First-principles data

optB88-vdW//rev-vdW-DF2 predicts that H loss from SiH3N(CH3)2* to give SiH2N(CH3)2* and H* on the Si-terminated (111) facet of CoSi2 already carrying 9.0 Cl adatoms per nm² (periodic surface cell of 1.12 square nanometres) (remark: the same calculation in rev-vdW-DF2 missed its lab check on clean surfaces' barriers; the surface itself rearranges; the layer rearranges into a higher form than its reference, and a lower one may exist; may include a further rebuilding of the surface; the clean surface was searched harder than the layer; it binds differently on the clean surface; the clean surface's value is doubtful) has an E_TS(covered) − E_TS(clean), both relative to the gas phase of 1.07 eV.
optB88-vdW//rev-vdW-DF2 gives the reaction H2O2* + O* → OOH* + OH* on Mo(110) precovered with 10.7 O per nm² (1.12 nm² cell) (remark: the same calculation in rev-vdW-DF2 missed its lab check on clean surfaces' barriers; the layer has a lower arrangement that the search missed; the layer rearranges into a higher form than its reference, and a lower one may exist; only an estimate, as no saddle converged; the clean surface's value is doubtful) an E_TS(covered) − E_TS(clean), both relative to the gas phase of 0.67 eV.